DFT results

Crystal & Symmetry & Case & Functional & Remark & Result \\
\hline
near-interface As vacancy at Al$_2$O$_3$ on cation-terminated In$_{0.5}$Ga$_{0.5}$As(001) & - & Al$_2$O$_3$ on the lower cation-terminated (001) side of In$_{0.5}$Ga$_{0.5}$As, interface 2, site 4.8 Å into the In$_{0.5}$Ga$_{0.5}$As with a coordination shell of 2 Ga and 2 In & r²SCAN & one site in one model; one charge is only metastable; the defect moves or rebonds away from this site; includes a wider rearrangement of the stack; not converged with the cell's size; the same calculation in HSE06 missed its lab check & transition level above valence band of In0.5Ga0.5As (-2/-3) 0.78 eV \\
amorphous HfO$_2$ film surface with an areal OH density of 6.7/nm² & - & reaction O-H* + Hf(NMe2)4 → O-Hf(NMe2)3* + HNMe2 (Hf(NMe2)4 = tetrakis(dimethylamido)hafnium) at a full inhibitor layer of butylamine (bound by BuNH2 + OH* → C4H10N* + H2O; 4.2 per nm²), less one molecule per cell,, 10 Pa gas pressure, 1.19 nm² cell & transition-state theory on rev-vdW-DF2//r2SCAN+rVV10 & not checked against measurements; from a constrained structure, not a true saddle; one patch of a glass that a learned potential made; the top may be a constrained point on the way into the layer; with estimated vibrations & Arrhenius activation energy of the reaction from the adsorbed state (250 °C) 0.68 eV; log10 of the rate constant of the reaction from the adsorbed state in s⁻¹ (250 °C) 1.0; log10 of the reaction probability per collision (250 °C) -11.9 \\
amorphous indium gallium zinc oxide with an atomic ratio of In:Ga:Zn = 3:2:1 & - & In atom (neighbours O at 2.06, 2.10, 2.11, 2.14 and 2.24 Å; nearest metal Ga at 2.98 Å; 6.04 Å from the defect) at an O vacancy holding one H (charge 0; as H on metal; the missing O was bonded to 2 In, 1 Ga and 1 Zn; nearest metals Ga at 1.9 Å, In at 2.4 Å, Zn at 2.5 Å, In at 2.6 Å and In at 3.6 Å) & LAK on r2SCAN geometries & a learned potential made the glass; it may ionize in a larger cell; this form is never the stable one in HSE06 & net s spin on the atom (in its PAW sphere) 0.001 electrons; net p spin on the atom (in its PAW sphere) 0.000 electrons; net d spin on the atom (in its PAW sphere) 0.000 electrons \\
intermetallic Y$_4$PtGa$_{12}$ & Im-3m & r²SCAN geometry & LAK + Boltzmann transport with a constant relaxation time & the same calculation in r2SCAN missed its lab check on Hall coefficients for a constant mean free path & ordinary weak-field Hall coefficient at 295 K (negative if electron-like) 4.59 ×10⁻¹⁰ m³/C \\